Simulation summary

harmonic transition-state theory on rev-vdW-DF2 predicts that the reaction MoO2Br2* → MoOBr2* + O* on Mo(321) precovered with 5.4 Si per nm² (1.11 nm² cell) (remark: this method missed its lab check on clean surfaces' barriers; may be too fast, as any rise to the separated fragments isn't counted) has a log10 of the reaction probability per incident gas molecule at 300 °C of 0.0.

harmonic transition-state theory on RPBE//rev-vdW-DF2 gives the reaction Ru(PhEt)(chd)* → Ru(chd)* + PhEt* on Ru(10-15) precovered with 5.9 O per nm² (1.69 nm² cell, PhEt: ethylbenzene, chd: 1,3-cyclohexadiene) (remark: the layer rearranges into a higher form than its reference, and a lower one may exist; the search may have missed a lower arrangement of the layer; may be too fast, as any rise to the separated fragments isn't counted) a log₁₀ of the reaction probability per gas-surface collision at 300 °C, without blocking by the layer of -8.5.